Simulation summary

Ti5Te4 [I4/m]
functional: GAM
density of states within about 0.4 eV of the Fermi level: 0.777 states/eV per atom

ZrPtGe [P63mc], tin atom occupying a germanium lattice site (Sn_Ge), 1 in 12
functional: HSEsol
density of states within about 0.4 eV of the Fermi level: 0.200 states/eV per atom

Zn2Se3O [Pn-3m]
functional: LDA
density of states within about 0.4 eV of the Fermi level: 0.657 states/eV per atom

Sc2HfZr3Zn6 [I4mm]
functional: r2SCAN+SOC
density of states within about 0.4 eV of the Fermi level: 0.651 states/eV per atom

La8Ge5Te [I-4], neutral vacancy on the germanium sublattice (V_Ge) (site 2 of 2), 28-atom cell
functional: PBEsol
density of states within about 0.4 eV of the Fermi level: 0.851 states/eV per atom

La5Pt2Sn [Fmmm], potassium atom occupying a lanthanum lattice site (K_La) (3-fold site), 1 in 20
functional: r2SCAN+rVV10
density of states within about 0.4 eV of the Fermi level: 0.907 states/eV per atom

Ir4Rh [C2/m], silver atom occupying a rhodium lattice site (Ag_Rh), 1 in 6
functional: HSE06
density of states within about 0.4 eV of the Fermi level: 0.761 states/eV per atom

HfTiSe3Te [P21/m], neutral tellurium-on-hafnium antisite defect (Te_Hf), 24-atom cell
functional: r2SCAN
density of states within about 0.4 eV of the Fermi level: 0.313 states/eV per atom

Al4Co4Ni4CuAg3 [Immm]
functional: HSE06
remark: doubtful: it relaxed to a cell whose proportions differ from the given one's by over 8%
density of states within about 0.4 eV of the Fermi level: 0.321 states/eV per atom
spin polarisation near the Fermi level: -5.43 %
largest spin moment on one atom: 1.943 μB
energy of mixing from AlCoNiCu and AlCoNiAg in the Pmmm structure: 4.339 meV/atom

TiVO3 [R32], neutral vacancy on the vanadium sublattice (v_V), 40-atom cell
functional: PBEsol
remark: not the ground state
density of states within about 0.4 eV of the Fermi level: 0.537 states/eV per atom
spin polarisation near the Fermi level: 31.39 %
net spin moment of the cell: 12.04 μB
largest spin moment on one atom: 1.349 μB

Sr4Ti4O11 [Pmm2], neutral vacancy on the oxygen sublattice (V_O) (site 5 of 5), 38-atom cell
functional: PBEsol
density of states within about 0.4 eV of the Fermi level: 0.347 states/eV per atom
spin polarisation near the Fermi level: 8.52 %
largest spin moment on one atom: 0.203 μB

Hf2TaPt9 [P4/mmm], neutral Hf vacancy, 24-atom cell
functional: r2SCAN+SOC
density of states within about 0.4 eV of the Fermi level: 0.390 states/eV per atom

CoPdNi10 [Imm2]
functional: PBEsol
density of states within about 0.4 eV of the Fermi level: 1.513 states/eV per atom
spin polarisation near the Fermi level: -68.83 %
largest spin moment on one atom: 1.807 μB

TaNb7AsP7 [P2], neutral arsenic-on-niobium antisite defect (As_Nb) (site 3 of 5), 32-atom cell
functional: PBEsol
density of states within about 0.4 eV of the Fermi level: 0.353 states/eV per atom

Cr3Mn3Te8 [R-3m], magnesium atom occupying a manganese lattice site (Mg_Mn) (6-fold site), 1 in 6
functional: r2SCAN
density of states within about 0.4 eV of the Fermi level: 0.205 states/eV per atom
spin polarisation near the Fermi level: 98.00 %
net spin moment of the cell: 41 μB
largest spin moment on one atom: 4.415 μB

W3Mo3Ni2 [P4mm]
functional: HSE06
density of states within about 0.4 eV of the Fermi level: 0.656 states/eV per atom

Ti3Sn [Pm-3n]
functional: HSE06
density of states within about 0.4 eV of the Fermi level: 1.181 states/eV per atom

Nb3Ru [P4/mmm]
functional: r2SCAN+SOC
density of states within about 0.4 eV of the Fermi level: 0.578 states/eV per atom

V2NbTa2C5 [R3m], neutral vacancy on the vanadium sublattice (v_V) (site 1 of 2), 40-atom cell
functional: PBEsol
density of states within about 0.4 eV of the Fermi level: 0.369 states/eV per atom

CrMn3S6 [R-3], lead atom occupying a manganese lattice site (Pb_Mn) (site 2 of 2), 1 in 9
functional: LDA
density of states within about 0.4 eV of the Fermi level: 0.683 states/eV per atom
spin polarisation near the Fermi level: 1.04 %
net spin moment of the cell: 19.83 μB
largest spin moment on one atom: 3.719 μB

V8Zn [I4/mmm], molybdenum atom occupying a vanadium lattice site (Mo_V) (next to 12 V and 2 Zn), 1 in 24
functional: MS1
density of states within about 0.4 eV of the Fermi level: 1.205 states/eV per atom

Co3Sn2Se2 [R-3m], tellurium atom occupying a selenium lattice site (Te_Se), 1 in 8
functional: PBEsol
density of states within about 0.4 eV of the Fermi level: 0.672 states/eV per atom
spin polarisation near the Fermi level: 5.64 %

TaTi2SnS8 [C2/m], neutral vacancy on the sulfur sublattice (V_S) (site 3 of 4), 24-atom cell
functional: HSE06+D3(BJ)
density of states within about 0.4 eV of the Fermi level: 0.234 states/eV per atom

CaYPt4In2 [P-6m2], neutral indium-on-yttrium antisite defect (In_Y), 32-atom cell
functional: MS1
density of states within about 0.4 eV of the Fermi level: 0.430 states/eV per atom

Sc2Rh5B2Si [P4/mbm], gallium atom occupying a boron lattice site (Ga_B), 1 in 8
functional: PBEsol
density of states within about 0.4 eV of the Fermi level: 0.284 states/eV per atom

Ba2LiOsO6 [Fm-3m], S substituting for O, 16.7% S
functional: PBEsol
density of states within about 0.4 eV of the Fermi level: 0.541 states/eV per atom

Sc5Si3 [P63/mcm], Zr substituting for Sc (8-fold site), 1 in 30
functional: HSE06
density of states within about 0.4 eV of the Fermi level: 0.439 states/eV per atom

La3RhPt2In3 [P31m], Al substituting for In, 1 in 9
functional: r2SCAN
density of states within about 0.4 eV of the Fermi level: 0.635 states/eV per atom

Zr4CuGa [I422], neutral zirconium-on-gallium antisite defect (Zr_Ga), 24-atom cell
functional: r2SCAN+SOC
density of states within about 0.4 eV of the Fermi level: 0.939 states/eV per atom

Zr5Ag [P4/mmm], neutral hydrogen interstitial defect (H_i), 24-atom cell
functional: r2SCAN+rVV10
density of states within about 0.4 eV of the Fermi level: 0.974 states/eV per atom

Nb3W5 [Im-3m]
functional: r2SCAN+D3(BJ)
density of states within about 0.4 eV of the Fermi level: 0.499 states/eV per atom

Ti6MoFe [I4/mmm], tungsten atom occupying a molybdenum lattice site (W_Mo), 1 in 4
functional: MS0
density of states within about 0.4 eV of the Fermi level: 1.243 states/eV per atom